crystal; space group; case; method; remark; result
Cd; Fm-3m; -; PBEsol; doubtful; ⟨v_F⟩ 14.51 10⁵ m/s
L12 AgPt3; Pm-3m; -; PBE; doubtful; ⟨v_F⟩ 3.801 10⁵ m/s
B2 IrAl; Pm-3m; -; PBEsol; -; ⟨v_F⟩ 4.540 10⁵ m/s
AgSn2; Fm-3m; -; PBEsol; doubtful; ⟨v_F⟩ 10.50 10⁵ m/s
Heusler FeCo2In; Fm-3m; external pressure of 9 GPa; PBE; -; "⟨v_F⟩ 5.811 10⁵ m/s; highest spin magnetic moment among all atomic sites 2.781 Bohr magnetons"
TiIn2; I4/mmm; -; WC; -; ⟨v_F⟩ 3.625 10⁵ m/s
Hg3Zn; I4/mmm; -; PBE; doubtful; ⟨v_F⟩ 12.26 10⁵ m/s
TaNbC2; P4/mmm; in the unit cell of TaNbN2; PBE; doubtful; ⟨v_F⟩ 8.804 10⁵ m/s